Au3 Fr1 K2 Sb2 [R3̄m, no. 166], 197Au nuclear gamma resonance (NGR) spectrum
functional: r2SCAN+rVV10
Au quadrupole splitting: -4.45 mm/s
principal EFG component Vzz at the Au site: -41.9 ×10²¹ V/m²
(Vxx − Vyy)/Vzz at the Au site: 0.11

dichromium carbide [P3̄m1, no. 164]
functional: r2SCAN + spin-orbit coupling
Cr orbital moment for magnetization along [−0.05 −0.10 1]: -0.006 Bohr magnetons

In4 Ni1 Pt2 [R3̄m, no. 166]
functional: DFT (r2SCAN)
principal EFG component Vzz at the Pt site: -19.0 ×10²¹ V/m²
(Vxx − Vyy)/Vzz at the Pt site: 0.00

Bi2 Ir1 Mg8 [C2/m, no. 12], 193Ir nuclear gamma resonance (NGR) spectrum
functional: DFT (r2SCAN)
Ir quadrupole splitting: 1.15 mm/s
principal EFG component Vzz at the Ir site: 7.23 ×10²¹ V/m²
(Vxx − Vyy)/Vzz at the Ir site: 0.45

Au2 Se2 Sr1 [I4₁/amd, no. 141]
functional: r2SCAN+rVV10
principal EFG component Vzz at the Au site: -42.1 ×10²¹ V/m²
(Vxx − Vyy)/Vzz at the Au site: 0.33

As3 Au1 La2 Ni4 [P4̄m2, no. 115]
functional: DFT (r2SCAN)
size of the Au NMR quadrupolar coupling CQ: 167 MHz
Au NQR frequency ν_NQR (highest line): 83.6 MHz

Co5 Zn7 Zr1 [Imm2, no. 44]
functional: r2SCAN + spin-orbit coupling
μ_orb of Zr (spins ∥ c): -0.002 Bohr magnetons
orbital magnetic moment of zirconium with spins along the b axis: 0.003 Bohr magnetons

Al2 Ga1 Ge2 Ir1 Sc3 [Amm2, no. 38]
functional: DFT (r2SCAN)
principal EFG component Vzz at the Ir site: -4.38 ×10²¹ V/m²
(Vxx − Vyy)/Vzz at the Ir site: 0.68
size of the Ir NMR quadrupolar coupling CQ: 86.4 MHz
Ir NQR frequency ν_NQR (highest line): 46.4 MHz

Fe1 Ni1 Rh6 [P4/mmm, no. 123]
functional: r2SCAN + spin-orbit coupling
magnetocrystalline anisotropy constant: -0.45 MJ/m³
magnetic anisotropy ΔE: -0.15 meV per magnetic atom

VFeSb [P-3m1], 121Sb Mössbauer spectrum
functional: DFT (r2SCAN)
isomer shift at Sb nuclei (InSb standard): 2.42 mm/s
eQV_zz(Sb): -0.90 mm/s
principal EFG component Vzz at the Sb site: 2.06 ×10²¹ V/m²
(Vxx − Vyy)/Vzz at the Sb site: 0.00

Ag1 In5 S4 Se4 [P4̄2m, no. 111]
functional: HSE06 + spin-orbit coupling
intrinsic Seebeck coefficient at 600 K: -674 μV/K

Cs1 P1 S4 Sn1 [Pnma, no. 62]
functional: r2SCAN + spin-orbit coupling
ni(900 K): 7e+14 cm⁻³

magnesium indium telluride [I4̄, no. 82]
functional: HSE06 + spin-orbit coupling
intrinsic Seebeck coefficient along the c axis at 900 K: -38 μV/K

amorphous Fe69Co15Ta10Zr6
functional: DFT (r2SCAN)
remark: a learned potential made the glass; the density missed its lab check
mean coordination by solid-angle shells: 12.680
mean bond length by solid-angle shells: 2.653 Å

Pt(001) deposited on NaTaO₃(010)
functional: r2SCAN+rVV10
remark: this method failed a lab check: a work of adhesion's change between two substrates
separation work: 0.84 J/m^2
Wad (capped at 2γ_metal): 0.84 J/m^2
equilibrium contact angle: 130 degrees

Ga1 Mn1 Ru1 Ti1 [F4̄3m, no. 216]
functional: r2SCAN + spin-orbit coupling
magnetocrystalline anisotropy constant: 0.036 MJ/m³
magnetic anisotropy ΔE: 0.013 meV per magnetic atom

As2Se3 [P-3m1], electrons
functional: r2SCAN + spin-orbit coupling
remark: The undoped crystal's own electrons and holes change the coefficient by 10 μV/K or more up to 10¹⁸ per cm³ at 600 K and up to 10¹⁹ at 900 K, and the second set's often at heavier doping and lower temperature too. Those values hang on the gap, and on giving electrons and holes the same relaxation time. r2SCAN usually makes a gap too narrow. HSE06 gives these bands a gap of 0.83 eV
maximum PF/τ at 600 K: 49 ×10¹⁰ W/(m K² s)
maximum PF/τ at 900 K: 98 ×10¹⁰ W/(m K² s)

La1 O8 Sr3 V2 [Amm2, no. 38]
functional: r2SCAN+U shifted to the HSE06 gap
refractive index at 589 nm: 1.44

ScHfZn2 [P4/mmm]
functional: DFT (r2SCAN)
DOS at the Fermi level (SOC included): 0.62 per eV per atom
cohesive energy with SOC: 3.56 eV/atom

zinc aluminate spinel [Fd3̄m, no. 227], antisite Zn on the Al sublattice, at the defect's most favorable μ limit
functional: r2SCAN with HSE06 band edges
remark: further charges may be stable
formation energy with the Fermi level at midgap: 0.27 eV

n = 2 Ruddlesden–Popper Sr₃Ti₂O₇, Nb replacing Ti, at the defect's most favorable μ limit
functional: r2SCAN with HSE06 band edges
remark: further charges may be stable
formation energy with the Fermi level at midgap: -1.68 eV

Ir2 La2 Mg3 Pt1 Y1 [Amm2, no. 38]
functional: DFT (r2SCAN)
principal EFG component Vzz at the Ir site: 17.1 ×10²¹ V/m²
(Vxx − Vyy)/Vzz at the Ir site: 0.65
size of the Ir NMR quadrupolar coupling CQ: 337 MHz
Ir NQR frequency ν_NQR (highest line): 180 MHz
principal EFG component Vzz at the Pt site: 7.32 ×10²¹ V/m²
(Vxx − Vyy)/Vzz at the Pt site: 0.43

Sr2TcO3N [Cmcm]
functional: r2SCAN shifted to the HSE06 gap
optical absorption coefficient for vertical transitions at a wavelength of 589 nm: 16 per μm

Au1 Cs1 Se3 Th1 [Cmcm, no. 63]
functional: r2SCAN+rVV10
principal EFG component Vzz at the Au site: -8.94 ×10²¹ V/m²
(Vxx − Vyy)/Vzz at the Au site: 0.23